HSE06+D3(BJ) predicts that an InGaZnO$_4$(11$\bar{2}$0) slab (R3m) (4.9 Å thick film) (remark: doubtful: the cells may differ in a second way, such as a distortion that only some of them made, so their differences needn't come from the stated change) has a VBM depth below vacuum of 6.7 eV.

LAK predicts that TaVN$_2$ (P$\bar{6}$) has a density of states within about 0.4 eV of the Fermi energy of 0.186 states/eV per atom.